First-principles data

Compound & Space group & Functional & Remark & Energy relative to the composition-weighted average of W2STe3 and W2SSe3 in their P3m1 forms [meV per atom] \\
\hline
W2STeSe2 & Cm & r2SCAN & doubtful: it includes the strain energy of another functional's geometry & 7.188 \\